Calculated properties

DFT-r2SCAN gives SnSr [#63] a Sr-4d N(E_F) per eV per Sr atom of 0.40, a Sn-5s N(E_F) per eV per Sn atom of 0.032 and a Sn-5p N(E_F) per eV per Sn atom of 0.24.

DFT-r2SCAN gives Cu5SrZn7 [#44] a density of states at the Fermi level of 0.37 per eV per atom.

DFT-r2SCAN gives ScY2Zn2 [#71] an Y-4d N(E_F) per eV per Y atom of 1.22, a Sc-3d N(E_F) per eV per Sc atom of 1.07 and a Zn-3d N(E_F) per eV per Zn atom of 0.011.

r²SCAN+rVV10 gives As2GeRb2 [#72] an EFG tensor eigenvalue V_zz for Rb of 4.65 ×10²¹ V/m², an asymmetry parameter of the electric field gradient at Rb of 0.59, an unsigned quadrupole coupling constant (QCC) of Rb of 15.0 MHz, a highest zero-field quadrupole resonance frequency of the Rb nuclei of 7.93 MHz, an EFG tensor eigenvalue V_zz for Ge of 0.79 ×10²¹ V/m² and an asymmetry parameter of the electric field gradient at Ge of 0.87.

r²SCAN+U predicts that Ti7Cl16 [P21/c] has a mean Ti Bader volume of 11.1 Å^3 and a mean Cl Bader volume of 29.7 Å^3.

DFT-r2SCAN predicts that AcCClN2 [#11] has an energy separation between the two highest valence bands of 0.01 eV.

DFT-r2SCAN gives Ag2AlCa8 [#12] an avg. Bader charge (Ca) of 1.12 e, an avg. Bader charge (Ag) of -2.95 e and an avg. Bader charge (Al) of -3.05 e.

r²SCAN+U predicts that CrCsO6U [#14] has a Néel transition temperature of 8.3 K, a T_ord (mean field) of 55 K, a Curie–Weiss temperature of 41 K, a magnon energy bandwidth of 53 meV and a maximum spin-wave velocity of 3.2 km s⁻¹.